Computed values

We ran harmonic transition-state theory on rev-vdW-DF2 on the reaction Ru(acac)2(CO)2* → Ru(acac)2(CO)* + CO* on Ru(0001) precovered with 1.9 acac per nm² (1.59 nm² cell, acac: acetylacetonate) (remark: this method missed its lab check on clean surfaces' barriers; the saddle has no imaginary mode on a rigid slab; may be too fast, as any rise to the separated fragments isn't counted) and found that its 200 °C forward rate constant, log10(k/s⁻¹) is 6.1, its 300 °C forward rate constant, log10(k/s⁻¹) is 7.2 and its 400 °C forward rate constant, log10(k/s⁻¹) is 8.0.

We ran LAK on r²SCAN geometries on a Zn atom (bonded to 4 O at 1.93 to 2.10 Å) in InGaZnO₄ (amorphous, low density, 4.75 g/cm³) (defect-free, melt-quenched sample 4) (remark: such values missed their lab check; a learned potential made the glass; the sign means little, as η is near 1) and found that its ⁶⁷Zn quadrupolar coupling constant C_Q is 26.1 MHz.

We ran harmonic transition-state theory on r²SCAN+rVV10//rev-vdW-DF2 on the H-transfer step from adsorbed CH₃CH(CH₂)NC(CH₃)NCH(CH₃)CH₃ to the Co(0001) surface, CH₃CH(CH₂)NC(CH₃)NCH(CH₃)CH₃* → CH₃CH(CH)NC(CH₃)NCH(CH₃)CH₃* + H* (remark: the same calculation in rev-vdW-DF2 missed its lab check on barriers; its magnetic state may differ from rev-vdW-DF2's) and found that its 200 °C forward rate constant, log10(k/s⁻¹) is 5.8, its 300 °C forward rate constant, log10(k/s⁻¹) is 7.2, its 400 °C forward rate constant, log10(k/s⁻¹) is 8.1 and its log10 of the reverse rate constant in s⁻¹ at 300 °C, per site at unit coverages is 6.5.

When the reaction Si-O + HCl → Si-Cl + H-O of one molecule with one Si-O bond in phosphosilicate glass with one P to eight Si (modelled as Si32P4O74) (at one 1.61 Å bond picked as typical, with the attacked Si bonded to 4 O, and the leaving O to 2 Si at an angle of 158° to the bond) is calculated with r²SCAN on r²SCAN+rVV10 geometries (remark: barely checked against measurements; the glass is a bond-switching model; probably about 0.2 eV too low, to judge by coupled cluster on molecules), the energy of the transition state with respect to the separated reactants (free molecule and glass) is 2.14 eV and the activation barrier ΔE‡ referenced to the molecule's most stable precursor state at the bond is 2.19 eV.

When the reaction AlBrI* → AlI* + Br* on Al-terminated Al3Ta(110) is calculated with RPBE//rev-vdW-DF2 (remark: this method puts whole depositions too far uphill; the surface itself rearranges), the reaction energy with each species adsorbed separately is 0.42 eV.

When the point defect H_As in gallium arsenide GaAs (off-centre H configuration, q = +2, n_def = 1 × 10^20 cm^-3, phonon–electron scattering omitted) is calculated with PBEsol (partly with r²SCAN force constants) + T-matrix and Boltzmann transport (remark: the same calculation in r2SCAN missed its lab check on dopants that give free carriers; rough, as an atom is too loosely held to be harmonic), the LTC at 300 K with the defect modelled solely by its mass difference ΔM is 30.3 W/(m K).

When the reaction Si-Si + NH3 → Si-NH2 + H-Si of one molecule with one Si-Si bond in amorphous SiOₓ with x = 1.5 (modelled as Si44O66) (at one 2.34 Å bond picked as typical, with the attacked Si bonded to 2 O and 2 Si, and the leaving Si to 4 Si at angles of 96°, 97° and 104° to the bond, in the product) is calculated with r²SCAN+rVV10 (remark: the glass is a bond-switching model), the Si(attacked)–Si(leaving) distance is 3.64 Å, the Si(attacked)–N(molecule) distance is 1.75 Å, the distance d(N–H) between the molecule's N and the H being transferred is 4.22 Å and the distance between the leaving Si and the transferred H is 1.50 Å.

We ran HSE06-D3(BJ)//r²SCAN+rVV10 on the reaction HfBr2* + F* + SiBr4(g) → HfBr3* + SiFBr3(g) at a top Hf atom (originally bonded to 6 F) on amorphous HfOF2 (1.39 nm² cell) (remark: not checked against measurements; a state may be metastable; one site of one small amorphous model) and found that its reaction energy of the ligand uptake step is -0.16 eV.

We ran rev-vdW-DF2 on SiI₂/C54-TiSi₂(111) (Si-terminated) (remark: this method missed its lab check; some starts fell apart, so it may be short-lived) and found that its chemisorption or physisorption energy (negative if bound) is -2.22 eV and its energy of formation from HI(g), SiH₄(g) and H₂(g) is -2.31 eV.

When a C atom (in C5H5; bonded to H and 2 C, and to Mo of the surface) of the adsorbed product of the step RuCp2 → Ru(C5H5)* + C5H5* on clean Mo(110) (at a coverage of 0.89/nm²) is calculated with r²SCAN on r²SCAN+rVV10 geometries (remark: the product may have lower forms), the C Bader charge (ground state) is -0.23 e, the Bader charge of C with the core hole (hole charge included) is -1.27 e and the increase in the adsorbate's Bader electron population with the core hole (an overestimate of the charge transfer) is 0.88.

We ran r²SCAN-D4/SMD//B3LYP-D4 with 12 explicit outer waters on [SiO(OH)₃]⁻ + C₂H₄O₃ = [Si(C₂H₂O₃)(OH)₃]⁻ + H₂O (aqueous) (ligand, in any protonation state: glycolate) (remark: not checked against measurements, and ωB97M-V/SMD's mean absolute error on binding constants is 1.8 log units) and found that its log_10 K (25 °C) is 2.8.

We ran PBEsol ΔSCF on r²SCAN+rVV10 geometries on a surface O atom (bonded to Si, and to Hf of the adsorbate; 0.3 Å below the adsorbate-free surface's top heavy atom) beside the adsorbed product of the step O-HfCl3* + N2H4 → O-HfCl2(NHNH2)* + HCl (earlier: HfCl4 binds at O-H and loses Cl as HCl) on (101) face of alpha-cristobalite SiO₂ carrying 4.9 hydroxyls per square nanometre as single silanols (at a coverage of 0.61/nm²) (remark: its lab check passed, but had no case like this; the product may have lower forms) and found that its binding energy E_b of the oxygen 1s level with respect to the vacuum level of the surface without adsorbates (calibrated to one measured line) is 536.98 eV and its O 1s chemical shift referenced to the substrate's own O 1s line is -0.96 eV.

When the (10-11) surface of Si3N4 (P63/m) (β-Si3N4-type structure, 15.9 Å slab, relaxed in the 1×1 cell, cut between atomic planes 0.26 Å apart, with N outermost on both sides) is calculated with r2SCAN (remark: may depend on the slab's thickness; on a k-mesh that may miss the band edges), the calculated slab band gap including surface states is 2.34 eV.

We ran r²SCAN+rVV10 on the removal of one surface atom as PtCl4(g) on initially clean Pt(110) after adsorption of 18.4 Cl atoms per nm² (0.87 nm² slab cell) (remark: not checked against measurements; a rebuilt layer, which a real surface needn't reach; an upper bound) and found that its ΔE_rem (minimum over sites found, any ligands supplied by the surface) is 4.00 eV.

When Si on Zn's site in wurtzite ZnO (P63mc) (charge +2, no free-carrier scattering, 1e20 defects/cm³, averaged over directions) is calculated with PBEsol (partly with r²SCAN force constants) + T-matrix and Boltzmann transport (remark: the same calculation in r2SCAN missed its lab check on dopants that give free carriers; the defect's scattering is probably a little low), the phonon thermal conductivity degradation (T = 300 K) is 28 % and the defect-induced thermal resistivity at 300 K is 8.3 m K/kW.

We ran r²SCAN + T-matrix and Boltzmann transport on the point defect H_C in 4H-SiC (4H structure, H off-center at the quasicubic C site, 1×10²⁰ defects per cm³ in the +1 charge state, ignoring scattering by free carriers) (remark: this method missed its lab check on dopants that give free carriers; the defect's scattering is probably a little low) and found that its lattice thermal conductivity perpendicular to the c axis at 300 K is 129 W/(m K) and its c-axis lattice thermal conductivity κ_L at 300 K is 111 W/(m K).